r2SCAN predicts that Sr4Mg6F19 [I23, No. 197] (temperature: 300 K) (remark: metallic, and in good metals electrons carry most of the heat; the lattice part leaves out scattering by electrons, so may be too high) has a lattice contribution to the thermal conductivity with 100 nm grains of 1.1 W m-1 K-1, an isochoric heat capacity per unit volume of 2.69 MJ/(m³ K), an anharmonic phonon line width in % of frequency (heat-capacity-weighted average) of 7.3 and a third- to second-order force ratio F_3/F_2 in percent at classical thermal displacements of 22.
HSE06 gives a complex of an Al dopant on a Ge site and a H interstitial in alpha-quartz germanium(IV) oxide [P3_121, No. 152] a total magnetic moment in charge state +1 of 1 μ_B and a total magnetic moment in charge state 0 of 0 μ_B.
HSE06+SOC predicts that holes in SrNiF6 [R-3m] has a highest power factor normalised by the relaxation time at room temperature of 9.0 ×10¹⁰ W/(m K² s), a highest power factor normalised by the relaxation time at 600 K of 19 ×10¹⁰ W/(m K² s) and a highest power factor normalised by the relaxation time at 900 K of 23 ×10¹⁰ W/(m K² s).
r2SCAN+rVV10 gives C6H4Br5Mo2S4 [R-3, No. 148] an energy above hull (E_hull) of 237 meV per atom, an atomization energy per atom of 4.31 eV/atom and a ρ_calc of 3.29 g/cc.
r2SCAN+SOC gives electron carriers in BiSb3Te6 [R-3m, No. 166] (remark: The undoped crystal's own electrons and holes change the coefficient by 10 μV/K or more up to 10¹⁸ per cm³ at 300 K, up to 10¹⁹ at 600 K and up to 10²⁰ at 900 K, and the second set's often at heavier doping and lower temperature too. Those values, of which some even have their sign reversed, hang on the gap, and on giving electrons and holes the same relaxation time. r2SCAN usually makes a gap too narrow. HSE06 gives these bands a gap of 0.14 eV) a S at carrier concentration 1e+18 cm⁻³ and T = 900 K of 44 μV/K and a S at carrier concentration 1e+19 cm⁻³ and T = 900 K of 21 μV/K.
r2SCAN predicts that CoPt2Cu [R-3m, No. 166] has a platinum electric field gradient (V_zz) of 7.44 ×10²¹ V/m² and a η_Q(Pt) of 0.00.
r2SCAN+SOC gives Sc6MnGa2 [P-62m, No. 189] an anisotropy constant K of 0.021 MJ/m³ and a magnetic anisotropy ΔE of 0.025 meV per magnetic atom.
r2SCAN gives Mg6PdAu [I4/mmm, No. 139] a palladium electric field gradient (V_zz) of 0.08 ×10²¹ V/m², a modulus of the palladium nuclear quadrupole coupling e²Qq/h of 1.34 MHz, a highest zero-field quadrupole resonance frequency of the Pd nuclei of 0.403 MHz, a gold electric field gradient (V_zz) of 4.92 ×10²¹ V/m² and a η_Q(Au) of 0.00.